| Crystal | Method | Remark | Result |
|---|---|---|---|
| amorphous Zr₀.₇₂Ta₀.₂₁Lu₀.₀₇O₂.₀₇ | r²SCAN+rVV10 | a learned potential made the glass; this method failed its lab check; its conductivities tend to be low | Allen-Feldman thermal conductivity (600 K) 1.07 W/(m K) |
| amorphous Si₀.₉Al₀.₁O₁.₉₅ | r²SCAN+rVV10 | a learned potential made the glass; this method failed its lab check; its conductivities tend to be low | Allen-Feldman thermal conductivity (100 K) 0.455 W/(m K); Allen-Feldman thermal conductivity (150 K) 0.639 W/(m K); Allen-Feldman thermal conductivity (200 K) 0.768 W/(m K); Allen-Feldman thermal conductivity (250 K) 0.862 W/(m K); Allen-Feldman thermal conductivity (400 K) 1.03 W/(m K); Allen-Feldman thermal conductivity (500 K) 1.10 W/(m K) |
| amorphous As45S55 | r²SCAN+rVV10 | a learned potential made the glass; this method failed its lab check; its conductivities tend to be low | Allen-Feldman thermal conductivity (600 K) 0.188 W/(m K) |
| amorphous silicon-carbon-hydrogen (32 at.% Si, 63 at.% C and 5 at.% H, 2.841 g/cc) | r²SCAN+rVV10 | a learned potential made the glass; this method failed its lab check; its conductivities tend to be low | Allen-Feldman thermal conductivity (100 K) 0.479 W/(m K); Allen-Feldman thermal conductivity (150 K) 0.780 W/(m K); Allen-Feldman thermal conductivity (200 K) 1.00 W/(m K); Allen-Feldman thermal conductivity (250 K) 1.16 W/(m K); Allen-Feldman thermal conductivity (400 K) 1.41 W/(m K); Allen-Feldman thermal conductivity (500 K) 1.49 W/(m K) |
| amorphous Al₀.₆Ba₀.₄O₁.₃ | r²SCAN+rVV10 | a learned potential made the glass; this method failed its lab check; its conductivities tend to be low | Allen-Feldman thermal conductivity (600 K) 0.748 W/(m K) |
| amorphous silicon-carbon-hydrogen (12 at.% Si, 55 at.% C and 33 at.% H, 2.372 g/cc) | r²SCAN+rVV10 | a learned potential made the glass; the glass is under strong stress; this method failed its lab check; its conductivities tend to be low | Allen-Feldman thermal conductivity (100 K) 0.396 W/(m K); Allen-Feldman thermal conductivity (150 K) 0.632 W/(m K); Allen-Feldman thermal conductivity (200 K) 0.822 W/(m K); Allen-Feldman thermal conductivity (250 K) 0.971 W/(m K); Allen-Feldman thermal conductivity (400 K) 1.26 W/(m K); Allen-Feldman thermal conductivity (500 K) 1.36 W/(m K) |
| glassy Ge₁₄As₂₂Se₆₄ | r²SCAN+rVV10 | a learned potential made the glass; this method failed its lab check; its conductivities tend to be low | Allen-Feldman thermal conductivity (600 K) 0.141 W/(m K) |
| amorphous P₀.₀₅Te₀.₂₅Se₀.₇ | r²SCAN+rVV10 | a learned potential made the glass; this method failed its lab check; its conductivities tend to be low | Allen-Feldman thermal conductivity (600 K) 0.137 W/(m K) |
| amorphous Si₀.₇₁Ba₀.₁₉P₀.₁O₁.₈₆ | r²SCAN+rVV10 | a learned potential made the glass; this method failed its lab check; its conductivities tend to be low | Allen-Feldman thermal conductivity (100 K) 0.353 W/(m K); Allen-Feldman thermal conductivity (150 K) 0.474 W/(m K); Allen-Feldman thermal conductivity (200 K) 0.560 W/(m K); Allen-Feldman thermal conductivity (250 K) 0.624 W/(m K); Allen-Feldman thermal conductivity (400 K) 0.742 W/(m K); Allen-Feldman thermal conductivity (500 K) 0.786 W/(m K) |
| amorphous Hf₀.₇₆Ta₀.₁₇Zr₀.₀₇O₂.₀₈ | r²SCAN+rVV10 | a learned potential made the glass; this method failed its lab check; its conductivities tend to be low | Allen-Feldman thermal conductivity (600 K) 1.02 W/(m K) |
| amorphous Ge₀.₁₇As₀.₁Te₀.₇₃ | r²SCAN+rVV10 | a learned potential made the glass; this method failed its lab check; its conductivities tend to be low | Allen-Feldman thermal conductivity (100 K) 0.117 W/(m K); Allen-Feldman thermal conductivity (150 K) 0.121 W/(m K); Allen-Feldman thermal conductivity (200 K) 0.122 W/(m K); Allen-Feldman thermal conductivity (250 K) 0.123 W/(m K); Allen-Feldman thermal conductivity (400 K) 0.124 W/(m K); Allen-Feldman thermal conductivity (500 K) 0.124 W/(m K) |
| amorphous carbon-hydrogen (72 at.% C and 28 at.% H, 2.044 g/cc) | r²SCAN+rVV10 | a learned potential made the glass; this method failed its lab check; its conductivities tend to be low | Allen-Feldman thermal conductivity (100 K) 0.378 W/(m K); Allen-Feldman thermal conductivity (150 K) 0.640 W/(m K); Allen-Feldman thermal conductivity (200 K) 0.886 W/(m K); Allen-Feldman thermal conductivity (250 K) 1.10 W/(m K); Allen-Feldman thermal conductivity (400 K) 1.57 W/(m K); Allen-Feldman thermal conductivity (500 K) 1.76 W/(m K) |